NbBe2B2 (I4/mmm) by DFT-r2SCAN => ρ 5.08 g/cm^3, energy relative to competing phases 22 meV per atom, cohesive energy E_c 5.72 eV/atom, DOS(E_F) 0.31 per eV per atom
KCuTe (P63/mmc) by r²SCAN, of the electrons alone => optical index n 2.553
SrZn2N2 (P-3m1) by DFT-r2SCAN (remark: without LO-TO splitting) => highest phonon wavenumber at q = 0 (without LO–TO splitting) 472 cm⁻¹
Tl2AsF5 (Fmm2) by r²SCAN+rVV10 => ρ 6.52 g/cm^3, energy relative to competing phases 56 meV per atom, cohesive energy E_c 3.56 eV/atom
K3Bi2(PO4)3 (C2/c) by DFT-r2SCAN => calculated bandgap energy 4.5 eV
MnPtO3 (R3c) by r²SCAN+rVV10, averaged at 300 K => average hole effective mass 6.84 m_e
PtCuBe2 (P4/mmm) by DFT-PBEsol => volume per atom 10 Å³/atom
La2IrI (P63/mmc) by r²SCAN+rVV10 => calculated bandgap energy 0.0 eV
KLiMgS2 (I-4m2) by DD-r²SCANH => calculated bandgap energy 5.5 eV
Y2AsTe3 (P-4m2) by r²SCAN+rVV10 => magnetization M 0.0 Bohr magnetons per atom
LuGa5 (Cmmm) by DFT-r2SCAN => volume per atom 18 Å³/atom
α-Al2O3 by DD-r²SCANH => calculated bandgap energy 10.2 eV [lab value: band gap = 8.8 eV (α (sapphire))]